According to a collision-limit estimate on ωB97M(2)//PBE0-D3(BJ), the gas-phase reaction TaEtF4 → TaF4 + Et (remark: not checked against measurements) has a log₁₀ of the upper-bound high-pressure-limit rate coefficient in s⁻¹ at 200 °C of -11.5, a log₁₀ of the upper-bound high-pressure-limit rate coefficient in s⁻¹ at 300 °C of -6.1 and a log₁₀ of the upper-bound high-pressure-limit rate coefficient in s⁻¹ at 400 °C of -2.3.
According to r2SCAN meta-GGA, an O atom (bonded to 1 In, 1 Ga and 2 Zn; 3.81 Å from the defect) at interstitial H (charge -1; as H on metal; nearest metals Zn at 1.8 Å, In at 2.0 Å, In at 2.4 Å, Ga at 2.7 Å and Ga at 2.7 Å) in InGaZnO4 (amorphous, quench rate = 3 K/ps) (remark: not checked against measurements; a learned potential made the glass; usually not the lowest form at this charge; without the cell's charged background, about 0.2 eV higher per unit of positive charge; with the core hole its sign may differ) has an O 1s binding energy shift in the initial-state approximation, relative to the O mean in the pristine film of -0.10 eV and a change in the atom's initial-state O 1s binding energy on introducing the defect of -0.07 eV.
According to PBE0-D3(BJ)//ωB97X-D3(BJ), H⁺ fragment ion production via e⁻ + GaH(NH2) → Ga(NH2) + H⁺ + 2e⁻ in the gas phase (remark: not checked against measurements) has a reaction threshold energy from thermochemistry at 0 K of 14.94 eV.
At the r2SCAN meta-GGA level, the S_Mo substitutional defect at the (103) symmetric [010]-tilt grain boundary in C11b MoSi2 (substituting on the most compressed Mo site, one solute atom per 0.99 nm²) (remark: not checked against measurements) shows an E_seg vs. substitutional solute in bulk MoSi2 (E_seg < 0: segregation favored) of -0.74 eV.